crystal & case & method & remark & result \\
\hline
α-cristobalite SiO2(101) with 4.9 Q³ silanols/nm² & Al atom (bonded to 4 C) of intact adsorbed Al2Me6, coverage 0.61 per nm² & PBEsol ΔSCF on r2SCAN+rVV10 geometries & not checked against measurements; partly dissociated, with a bond stretched by over 18% & core-level Al 2p3/2 binding-energy shift (relative to Al bonded to 4 C in gaseous Al2Me6) -0.83 eV \\
Si(100)(2×1) with 0.5 ML OH and 0.5 ML H paired on each dimer, with OH confined to one side of the row & Al atom (in AlCl; bonded to Cl, and to 2 O of the surface) of the adsorbed product of the step O-H* + O-AlCl2* → (O)2AlCl* + HCl (earlier: AlCl3 monomer binds at O-H and loses Cl as HCl), coverage 0.85 per nm² & HSE06 ΔSCF on r2SCAN+rVV10 geometries & not checked against measurements; the product may have lower forms & core-level Al 2p3/2 binding-energy shift (relative to Al bonded to 3 Cl in gaseous AlCl3) -2.74 eV \\
(0001)-oriented α-Al2O3 with its surface hydroxylated to 15.3 bridging OH per nm² & Al atom (bonded to C, and to 2 O of the surface) of intact adsorbed AlMe, coverage 0.73 per nm² & PBEsol ΔSCF on r2SCAN+rVV10 geometries & its lab check passed, but had no case like this; at best metastable, as a reacted form is lower; a bond of the surface opens & core-level Al 2p3/2 binding-energy shift (relative to the substrate's own line) -1.16 eV \\
AlN(0001) surface with three F atoms per four surface Al atoms & Al atom (in C2H6Al; bonded to 2 C, and to 2 F of the surface) of reacted AlMe2Cl (split into C2H6Al (on Al and F) and Cl (on Al)), coverage 1.00 per nm² & r2SCAN ΔSCF on r2SCAN+rVV10 geometries & not checked against measurements; the slab has an unscreened polarization field; other products may be lower & core-level Al 2p3/2 binding-energy shift (relative to Al bonded to 2 C and Cl in gaseous AlMe2Cl) 1.04 eV; initial-state part of the Al 2p3/2 shift (relative to Al bonded to 2 C and Cl in gaseous AlMe2Cl) 1.96 eV; final-state (screening) part of the Al 2p3/2 shift (relative to Al bonded to 2 C and Cl in gaseous AlMe2Cl) -0.92 eV \\
pristine RuAl(110) & surface Al atom (bonded to 6 Ru and Al, and to O of the adsorbate; 0.1 Å above the adsorbate-free surface's top heavy atom) beside intact adsorbed Ti(OMe)4, coverage 1.00 per nm² & RPBE ΔSCF on r2SCAN+rVV10 geometries & its lab check passed, but had no case like this & core-level Al 2p3/2 binding-energy shift (relative to the substrate's own line) 0.56 eV \\
adsorbate-free CoSi2(111) cut to expose an intact Si-Co-Si sandwich layer & Al atom (bonded to 3 Cl, and to Co of the surface) of intact adsorbed AlCl3, coverage 0.91 per nm² & r2SCAN ΔSCF on r2SCAN+rVV10 geometries & not checked against measurements & core-level Al 2p3/2 binding-energy shift (relative to Al bonded to 3 Cl in gaseous AlCl3, after adding the adsorbate-free surface's work function) -3.21 eV; initial-state part of the Al 2p3/2 shift (relative to Al bonded to 3 Cl in gaseous AlCl3, after adding the adsorbate-free surface's work function) -0.45 eV; final-state (screening) part of the Al 2p3/2 shift (relative to Al bonded to 3 Cl in gaseous AlCl3, after adding the adsorbate-free surface's work function) -2.76 eV \\
clean Ru(0001) surface & Al atom (in C2H6Al; bonded to 2 C, and to 3 Ru of the surface) of the adsorbed product of the step AlMe3 → AlMe2* + Me*, coverage 0.99 per nm² & PBEsol ΔSCF on r2SCAN+rVV10 geometries & not checked against measurements; the product may have lower forms & core-level Al 2p3/2 binding-energy shift (relative to Al bonded to 3 C in gaseous AlMe3, after adding the adsorbate-free surface's work function) -1.65 eV \\
β-Si3N4(0001) with 6.0 NH2 and 6.0 NH per nm² & Al atom (in C2H6Al; bonded to 2 C, and to 3 N of the surface) of the adsorbed product of the step N-H* + AlMe3 → N-AlMe2* + CH4, coverage 0.67 per nm² & PBEsol ΔSCF on r2SCAN+rVV10 geometries & not checked against measurements; the product may have lower forms & core-level Al 2p3/2 binding-energy shift (relative to Al bonded to 3 C in gaseous AlMe3) -2.77 eV \\